AgAuZn2 in P4/mmm | r2SCAN meta-GGA | (ρλ)_max (worst transport axis) 9.54 ×10⁻¹⁶ Ω m²
CrCoRh6 in P4/mmm | r2SCAN meta-GGA | (ρλ)_max (worst transport axis) 7.11 ×10⁻¹⁶ Ω m²
Ca2Mg3Sn4 in Cmce | r2SCAN meta-GGA | (ρλ)_max (worst transport axis) 29.0 ×10⁻¹⁶ Ω m²
Ca2TiRh5B2 in #127 | r2SCAN meta-GGA | (ρλ)_max (worst transport axis) 24.2 ×10⁻¹⁶ Ω m²
Fe14CoSi in Cmmm | r2SCAN meta-GGA | (ρλ)_max (worst transport axis) 14.1 ×10⁻¹⁶ Ω m² | transport spin polarization Pt 64 %
ZrCoZn4 in #51 | r2SCAN meta-GGA | (ρλ)_max (worst transport axis) 32.4 ×10⁻¹⁶ Ω m²
Ti6FeZn5 in #71 | r2SCAN meta-GGA | (ρλ)_max (worst transport axis) 47.8 ×10⁻¹⁶ Ω m²
Mg2AlB6 in #55 | r2SCAN meta-GGA | (ρλ)_max (worst transport axis) 53.4 ×10⁻¹⁶ Ω m²